{"formula": "alpha-cristobalite SiO2 (101) surface carrying 4.9 × 10¹⁴ single silanols/cm²", "case": "band of the O-H stretch of weakly hydrogen-bonded OH bonded to Si (the lower in wavenumber of 2 such; one mode per cell) at the reacting site before the step O-H* + Hf(NEtMe)4 → O-Hf(NEtMe)3* + HNEtMe, simulation cell of 1.6 nm²", "xc": "DFT-PBEsol", "remark": "such values missed their lab check in r2SCAN+rVV10", "harmonic wavenumber [cm-1]": 3493}
{"formula": "adsorbate-free Ru(0001)", "case": "band of the in-plane vibration of H bonded to three Ru (the higher in wavenumber of 2 such; one mode per cell) at the reacting site after the step SiHMe3 → SiMe3* + H*, simulation cell of 1.0 nm²", "xc": "r²SCAN+rVV10", "remark": "such values missed their lab check in r2SCAN+rVV10; the product may have lower forms", "harmonic wavenumber [cm-1]": 856, "harmonic wavenumber with D in place of H [cm-1]": 605}
{"formula": "adsorbate-free Mo(110)", "case": "band of the skeletal bend at CH bonded to two C and two Mo (mixed with the bend of CH bonded to two C and two Mo; the higher in wavenumber of 2 such; one mode per cell) at the reacting site before the step C5H5* → C5H4* + H* (earlier: Cp is adsorbed alone), simulation cell of 1.1 nm²", "xc": "rev-vdW-DF2", "remark": "such values missed their lab check in r2SCAN+rVV10", "harmonic wavenumber [cm-1]": 704}
{"formula": "β-Si3N4(0001) with 6.0 OH and 6.0 NH per nm²", "case": "band of the umbrella of CH3 bonded to Si (3 modes per cell) at the reacting site after the step O-H* + SiMe3(NMe2) → O-SiMe3* + HNMe2, 1.5 nm² cell", "xc": "DFT-PBEsol", "remark": "such values missed their lab check in r2SCAN+rVV10; the product may have lower forms", "harmonic wavenumber (intensity-weighted mean) [cm-1]": 1223}
{"formula": "wurtzite gallium mononitride", "case": "P_N-P_N associate, charge 0, Cs symmetry, local vibrational mode: the 2nd highest of 4, in a phonon gap", "xc": "RPBE at r²SCAN's lattice", "remark": "its lab check passed, but had no case like this", "harmonic wavenumber [cm-1]": 478}
{"formula": "amorphous InGaZnO4 with 6.9 OH per nm²", "case": "band of the Si-O stretch of O bonded to Ga and Si (one mode per cell) at the reacting site after the step O-SiH2(NEt2)* + H2O → O-SiH2(OH)* + HNEt2 (earlier: SiH2(NEt2)2 binds at O-H and loses NEt2 as HNEt2), 1.2 nm² cell", "xc": "DFT-PBEsol", "remark": "such values missed their lab check in r2SCAN+rVV10; one small patch, and a learned potential made the glass; the product may have lower forms", "harmonic wavenumber [cm-1]": 977}
{"formula": "bare monoclinic HfO2(-111)", "case": "band of the rock of CH3 bonded to N (mixed with the antisymmetric N-C stretch of CH3 bonded to N; the lower in wavenumber of 2 such; 3 modes per cell) at the reacting site after the step SiMe3(NMe2) → SiMe3* + NMe2*, 1.3 nm² cell", "xc": "r²SCAN+rVV10", "remark": "such values missed their lab check in r2SCAN+rVV10; the product may have lower forms", "harmonic wavenumber (intensity-weighted mean) [cm-1]": 1122, "harmonic wavenumber with D in place of H [cm-1]": 986}